DFT results

Compound  Space group  Case  Functional  Remark  Result
Pt5Sc4Y  P4/mmm, tetragonal  -  r2SCAN meta-GGA  doubtful  DOS within ~0.2 eV of EF 0.443 states/eV per atom
Sc5Rh4Cu  P4/mmm  +1.5% shear strain between [100] and [001]  r2SCAN meta-GGA  -  DOS within ~0.2 eV of EF 0.403 states/eV per atom; strain energy 0.602 meV per atom; τ 0.805 GPa
Mo2Ta3CN4  P3m1, trigonal  -  DFT (PBEsol)  -  DOS within ~0.2 eV of EF 0.232 states/eV per atom; Hill-averaged shear modulus GH 235.2 GPa; Young's modulus (Voigt–Reuss–Hill average) 580.1 GPa; C11 662.4 GPa; C12 195.9 GPa; C13 184.3 GPa
HfIn2C  P63/mmc, hexagonal  -  r2SCAN meta-GGA  -  DOS within ~0.2 eV of EF 0.799 states/eV per atom; Hill-averaged shear modulus GH 37.21 GPa; Young's modulus (Voigt–Reuss–Hill average) 99.59 GPa; C11 155.3 GPa; C12 74.26 GPa; C13 70.18 GPa
Ti3HfC3Si  R3m, rhombohedral  +1% uniaxial strain along [0001]  DFT-LDA  -  DOS within ~0.2 eV of EF 0.311 states/eV per atom
Mo2Co4NbTa  P-4m2, tetragonal  +1.5% biaxial strain in the (001) plane, other dimensions held  DFT (PBEsol)  -  DOS within ~0.2 eV of EF 1.360 states/eV per atom; strain energy 7.885 meV per atom; half-trace of the in-plane stress tensor (compression negative) 7.130 GPa
Ga3Hf2  Cmcm, orthorhombic  +1.5% uniaxial strain along [010], other dimensions held  r2SCAN meta-GGA  -  DOS within ~0.2 eV of EF 0.325 states/eV per atom
Sn2CuPd2Au  P3m1, trigonal  -  DFT (PBEsol)  -  DOS within ~0.2 eV of EF 0.319 states/eV per atom
ReZr2Te6  C2/m, monoclinic  -  rev-vdW-DF2  -  DOS within ~0.2 eV of EF 0.694 states/eV per atom
Co2Ru2NbTi  Imm2, orthorhombic  +0.75% biaxial strain in the (010) plane  HSE12s  -  DOS within ~0.2 eV of EF 0.680 states/eV per atom; strain energy 1.624 meV per atom; half-trace of the in-plane stress tensor (compression negative) 2.297 GPa
AuAg  R-3m  -  HSEsol  -  DOS within ~0.2 eV of EF 0.228 states/eV per atom; average Fermi velocity 15.90 10⁵ m/s
CrV2N  P63/mmc, hexagonal  on the lattice of Ti2CrN  DFT (PBEsol)  -  DOS within ~0.2 eV of EF 0.983 states/eV per atom; spin polarisation of the electronic states near the Fermi level -12.96 %; max. atomic spin moment ms 1.894 Bohr magnetons
MoP  P-6m2, hexagonal  +2% biaxial strain in the (11-20) plane, other dimensions held  MS1  -  DOS within ~0.2 eV of EF 0.389 states/eV per atom; average Fermi velocity 6.185 10⁵ m/s; strain energy 19.57 meV per atom; half-trace of the in-plane stress tensor (compression negative) 10.79 GPa
CoIrSr  Imma, orthorhombic  -  PBEsol+SOC  -  DOS within ~0.2 eV of EF 1.266 states/eV per atom; max. atomic spin moment ms 1.462 Bohr magnetons; magnitude of the largest atomic orbital magnetic moment 0.180 Bohr magnetons
SmSF  P4/nmm, tetragonal  at 4 GPa  r2SCAN+SOC  -  DOS within ~0.2 eV of EF 0.856 states/eV per atom; max. atomic spin moment ms 4.937 Bohr magnetons; magnitude of the largest atomic orbital magnetic moment 0.472 Bohr magnetons
Ga4CuAgPtNi  Pmm2, orthorhombic  on the lattice of NiPtAgCuAl4  DFT (PBEsol)  -  DOS within ~0.2 eV of EF 0.327 states/eV per atom
TaMn2AlB4  Pmmm  -  PBEsol+SOC  -  DOS within ~0.2 eV of EF 0.537 states/eV per atom; max. atomic spin moment ms 1.179 Bohr magnetons; magnitude of the largest atomic orbital magnetic moment 0.006 Bohr magnetons
ZnRu2Nb  Fm-3m, cubic  -  r2SCAN meta-GGA  -  DOS within ~0.2 eV of EF 0.819 states/eV per atom; average Fermi velocity 3.770 10⁵ m/s
BiZn4Se2Cl  I4/mmm, tetragonal  -  WC  -  DOS within ~0.2 eV of EF 0.351 states/eV per atom
Cu3Al2Co2  I4mm, tetragonal  -  HSE06 hybrid DFT  -  DOS within ~0.2 eV of EF 0.239 states/eV per atom; spin polarisation of the electronic states near the Fermi level -5.72 %; max. atomic spin moment ms 1.931 Bohr magnetons
Cu3Nb  Fm-3m, cubic  -  PBEsol+SOC  -  DOS within ~0.2 eV of EF 0.374 states/eV per atom
Lu2RhCuGe4  Amm2  -  r2SCAN meta-GGA  -  DOS within ~0.2 eV of EF 0.265 states/eV per atom
TaHfGe  P4/nmm, tetragonal  at 7.5 GPa  M11-L  -  DOS within ~0.2 eV of EF 0.337 states/eV per atom
Al4Pt2Ta2Nb  C222, orthorhombic  at 4 GPa  HSE03  -  DOS within ~0.2 eV of EF 0.634 states/eV per atom
Ni3AgIn4  Im-3m  -  WC  -  DOS within ~0.2 eV of EF 0.379 states/eV per atom
AgCo4Ti5  P4/mmm, tetragonal  +1.5% uniaxial strain along [110]  r2SCAN meta-GGA  -  DOS within ~0.2 eV of EF 0.624 states/eV per atom; spin polarisation of the electronic states near the Fermi level 56.56 %; max. atomic spin moment ms 1.252 Bohr magnetons
Al2InC  P63/mmc, hexagonal  at 2 GPa  HSE06 hybrid DFT  -  DOS within ~0.2 eV of EF 0.115 states/eV per atom
PdSe  R-3m, rhombohedral  on the lattice of PtSe  r2SCAN+rVV10  -  DOS within ~0.2 eV of EF 0.534 states/eV per atom; average Fermi velocity 6.539 10⁵ m/s; Hill-averaged shear modulus GH 17.09 GPa; Young's modulus (Voigt–Reuss–Hill average) 46.64 GPa; C11 103.7 GPa; C12 69.07 GPa
Ir2V3Zr3  Pmm2, orthorhombic  -  HSE06 hybrid DFT  -  DOS within ~0.2 eV of EF 0.728 states/eV per atom
Ti6ZnSn  P4/mmm  -  DFT (PBEsol)  -  DOS within ~0.2 eV of EF 1.026 states/eV per atom
NbSe  P63/mmc, hexagonal  -  r2SCAN+rVV10  -  DOS within ~0.2 eV of EF 0.739 states/eV per atom; average Fermi velocity 4.940 10⁵ m/s
Pb2Al3MnY3  P-62m, hexagonal  -  AM05  -  DOS within ~0.2 eV of EF 0.721 states/eV per atom; spin polarisation of the electronic states near the Fermi level -57.31 %; max. atomic spin moment ms 2.135 Bohr magnetons